Simulation summary

According to vdW-DF3-opt1, CuAgAl2Te4 (space group Ama2) (remark: doubtful: it includes the strain energy of another functional's geometry) has an energy relative to the I4̄ ordering of 59.11 meV atom⁻¹. According to DFT-r2SCAN, LiAgIn₂Se₄ (space group Fmm2) has an energy relative to the I4̄ ordering of 7.401 meV atom⁻¹.